Computed values

| crystal | space group | lab value | method | calculated band gap [eV] |
|---|---|---|---|---|
| 19H-SiC | P3m1 | SiC (4H, P63mc): band gap = 3.26 eV (indirect) | DFT-PBEsol | 1.9 |